TiO2 (titania) (I41/amd), anatase structure, in tension along [110], other stresses relaxed by r²SCAN -> minimum acoustic wave modulus ρv_min² (5% strain in tension) 44.2 GPa
BaSnO3 (barium tin oxide) (Pm-3m), cubic perovskite structure, in tension along [111], other stresses relaxed by r²SCAN (remark: past the first instability in r2SCAN) -> minimum acoustic wave modulus ρv_min² (12.5% strain in tension) 58.3 GPa, minimum acoustic wave modulus ρv_min² (20% strain in tension) 36.8 GPa, minimum acoustic wave modulus ρv_min² (30% strain in tension) 16.1 GPa
NbSi2 (niobium disilicide) (P6222), C40 structure, in shear on (11-20) along [0001], other stresses relaxed by r²SCAN -> minimum eigenvalue of the acoustic tensor at 14% shear strain 101.6 GPa, minimum eigenvalue of the acoustic tensor at 17.5% shear strain 69.4 GPa
Co (P63/mmc), in tension along [2-1-13], other stresses relaxed by GGA-PBEsol (remark: past the first instability in PBEsol) -> minimum acoustic wave modulus ρv_min² (8.8% strain in tension) -60.4 GPa, minimum acoustic wave modulus ρv_min² (10% strain in tension) -1043.6 GPa